{"formula": "lead titanium tin oxide (PbTi2SnO6)", "sg": "Amm2", "case": "uniaxial strain ∥ [100]: -1.5%, transverse dimensions constant", "xc": "r2SCAN meta-GGA", "calculated smallest direct gap [eV]": 1.542}
{"formula": "cesium osmium bromide (CsOsBr6)", "sg": "R-3m", "case": "under 4 GPa pressure", "xc": "MACE-MPA-0 (machine-learned potential)", "mean atomic volume [Å^3/atom]": 31}